crystal	space group	case	experiment	functional	remark	high-frequency relative permittivity
TlTiO(PO4)	Pna21	-	-	revPBE+D3	D3 may have made this false	4.47
CaF₂	#225	on the r2SCAN structure	electronic permittivity 2.04	HSE06	on the structure from r²SCAN	2.11
monoclinic Mo₂FeBi₃O₁₂	-	on the HSE06+D3 structure	-	HSE06	-	5.13
AlN	-	on the r2SCAN structure	electronic permittivity 4.6	r2SCAN with independent particles and G0W0's gap	-	3.78